First-principles data

[DFT-HSE06] ordered Mg0.8Hg0.2S in R3m: calculated minimum vertical gap between the valence and conduction bands = 2.28 eV, crystal density = 3.26 g/cm³, energy above the convex hull of competing phases = 23 meV atom⁻¹
[DFT-HSE06] CaBi2Se4 in R-3m: calculated minimum vertical gap between the valence and conduction bands = 1.81 eV, crystal density = 6.04 g/cm³, energy above the convex hull of competing phases = 16 meV atom⁻¹
[DFT-HSE06] CaFeReO6 in Pc: calculated minimum vertical gap between the valence and conduction bands = 2.75 eV, crystal density = 5.80 g/cm³, energy above the convex hull of competing phases = 158 meV atom⁻¹
[DFT-HSE06] rhombohedral K2Sn2O3: calculated minimum vertical gap between the valence and conduction bands = 1.78 eV, calculated band gap with SOC = 1.67 eV, crystal density = 3.99 g/cm³, energy above the convex hull of competing phases = -46 meV atom⁻¹; vs expt.: density = 3.98 g/cm³ (rhombohedral)